Simulation summary

r²SCAN (VASP) gives the O/Cu(111) system after a total O2 exposure of 1000 L at T = 250 K an adsorption energy E_ads of the final O adatoms of -1.71 eV and an average adsorption energy per O atom of -1.77 eV.

r²SCAN (CP2K, relaxed) gives the Si(110)/SiO2 interface (model A, ε = +3.2%) with Si hopping via O-Si⁴⁺-O around site 1 (θ(Si-O-Si) = 125°, 138°) a ΔE_f referenced to the same atom in the Si crystal of 3.56 eV.

the mean of r²SCAN and BEEF-vdW predicts that oxygen adsorbed on a single atomic layer of vanadium on tungsten (110) has an O adsorption energy at 1/4 ML coverage of -5.40 eV, a ΔE_ads(O, 1/4 → 1/2 ML) of -4.91 eV, an adsorption energy of oxygen on increasing the coverage from 1/2 to 1 ML of -3.99 eV, a change in work function at a coverage of 1/4 monolayer of -0.10 eV, a vertical vibrational frequency of oxygen at a coverage of 1/4 monolayer of 480 1/cm and an energy to exchange the top two layers with adsorbed oxygen of 0.57 eV atom⁻¹.

r²SCAN (VASP, on a learned potential's structure) predicts that phosphorus migrating along Si⁰-Si²⁺-O (entry 30, with 2.35 Å Si-Si bond and 138° Si-O-Si angle) at the model E interface between (110) silicon and SiO2 at a strain of -0.5% has a migration energy barrier of 0.62 eV.

HSE06 (VASP, unrelaxed) gives Si0.5Ge0.5 contacted by amorphous Ti0.50(Si,Ge)0.50 (sample 6) with P in place of Ge at site 3 of plane 4 (neighboring atoms: 1 Ge, 3 Si) an energy of segregation from the bulk of -0.51 eV and a shift in the Schottky barrier for electrons of -0.750 eV.

the mean of r²SCAN and BEEF-vdW predicts that oxygen on a monolayer of Ti on Ir on Pd(111) at +3.4% strain has an O adsorption energy at 1/4 ML coverage of -6.75 eV and an energy to exchange the top two layers with adsorbed oxygen of 1.2 eV atom⁻¹.

HSE06 + SOC gives substitutional Sb on Si site 1 (2 Ge and 2 Si neighbors) in layer 1 of the a-Ti0.33(Si,Ge)0.67/Si0.5Ge0.5 interface (sample 2) an energy of segregation from the bulk of -1.03 eV and a shift in the Schottky barrier for electrons of -0.300 eV.

r²SCAN (CP2K, on a learned potential's structure, repeats: 2x1x1) gives the O–Si(IV)–O migration pathway of lithium at the interface between Si(001) and SiO2 for charge state +1 (structure B strained by +1.0%, around site 30, Si–O–Si bridges of 153° and 157°) a migration energy barrier of 0.3 eV.

PET-MAD (a learned potential) gives Pb migration along Si¹⁺–O–Si⁴⁺ at the Si(110)/SiO2 interface (model A, crossing 28, Si–O–Si angle 150°) a reaction energy of the hop of 1.25 eV.

the mean of r²SCAN and BEEF-vdW gives atomic oxygen on a -1.3% strained Pt(111) surface an O adsorption energy at 1/4 ML coverage of -0.93 eV, a vertical vibrational frequency of oxygen at a coverage of 1/4 monolayer of 474 1/cm and an energy to exchange the top two layers with adsorbed oxygen of 0.00 eV atom⁻¹.

r²SCAN (VASP, relaxed, k points: 4) predicts that phosphorus replacing silicon at site 2 (surrounded by 1 Co and 4 Si) in atomic plane 2 of sample 1 of an amorphous Co0.50Si0.50 contact on silicon has an energy of segregation from the bulk of -0.78 eV, a shift in the Schottky barrier for electrons of -0.120 eV and an added volume ΔV from the dopant of -2.20 Å³.

r²SCAN (CP2K, relaxed, cutoff ry: 1400, force limit: 0.09, spin orbit: False) predicts that germanium diffusion via O–Si⁴⁺–O around site 8 in SiO2/Si(110) interface model D (∠Si–O–Si = 127° and 136°) has a ΔE_f referenced to the same atom in the Si crystal of 4.15 eV.

r²SCAN (VASP, unrelaxed, k points: 4) gives substitutional Ga on Si site 1 (1 Ge and 3 Si neighbors) in layer 5 of the a-Ti0.33(Si,Ge)0.67/Si0.5Ge0.5 interface (sample 4) an energy of segregation from the bulk of -0.2 eV and a shift in the Schottky barrier for electrons of 0.877 eV.

kinetic Monte Carlo on the mean of r²SCAN and BEEF-vdW predicts that the O/Ni(111) system after a total O2 exposure of 30 L at T = 250 K (remark: a bulk oxide is more stable) has an oxygen coverage of 0.43 ML.

CCSD(T) at the basis limit gives the insertion of Ga(OH) into the H3Si–F bond a binding energy (BE) of the intermediate complex of 14.53 kJ/mol, a barrier to insertion of 122.54 kJ/mol and an energy of reaction of 18.69 kJ/mol.

HSE06 (our DFT code) predicts that atomic oxygen on a +1% strained Ti(0001) surface has an O adsorption energy at 1/4 ML coverage of -6.51 eV and a change in work function at a coverage of 1/4 monolayer of -0.33 eV.

HSE06 + SOC gives the arsenic dopant replacing silicon at site 1 of atomic plane 5 (coordinated by 4 Si) at the interface between silicon and amorphous Ti0.50Si0.50, sample 17 an energy of segregation from the bulk of -0.46 eV and a shift in the Schottky barrier for electrons of -0.980 eV.

HSE06 (CP2K, on a learned potential's structure) predicts that the Si²⁺–O–Si⁴⁺ diffusion path of B across bridge #22 (151° angle at O) at the model B Si(001)–SiO2 interface for the q = +1 charge state has a migration energy barrier of 1.97 eV.

r²SCAN (our DFT code, on a learned potential's structure, grain ang: 16, mesh ang: 48, relaxed ang: 11) gives a (20-21) grain boundary in ruthenium with sulfur filling interstice 1 and oxygen replacing the host atom at the open site an average segregation energy per defect of -1.64 eV and a GB energy of -1.15 J/m².

the mean of r²SCAN and BEEF-vdW predicts that O adsorbed on monolayer Mo on Pd(111) under +3% strain has an O adsorption energy at 1/4 ML coverage of -4.34 eV, a vertical vibrational frequency of oxygen at a coverage of 1/4 monolayer of 471 1/cm and an energy to exchange the top two layers with adsorbed oxygen of 0.87 eV atom⁻¹.

the mean of r²SCAN and BEEF-vdW gives oxygen on Pd(111) at -2.7% strain an O adsorption energy at 1/4 ML coverage of -1.20 eV, a change in work function at a coverage of 1/4 monolayer of 0.55 eV and an energy to exchange the top two layers with adsorbed oxygen of 0.00 eV atom⁻¹.

r²SCAN (VASP, relaxed, arrangements: 3) predicts that the C jump from O to NH (replacing O) across Hf (replacing Si⁴⁺) in Si(110)/SiO2 interface model A (site 8, Si-O-Si bond angles of 129° and 153°) has a reaction energy of the hop of -2.10 eV.

HSE06 predicts that the N diffusion step along O-Si⁴⁺-O in a-SiO2 (model A, site 77, θ(Si-O-Si) = 137°, 126°) has a reaction energy of the hop of -0.710 eV.

kinetic Monte Carlo on r²SCAN (VASP) gives the O/Ir(111) system after a total O2 exposure of 10 L at T = 450 K an oxygen coverage of 0.24 ML.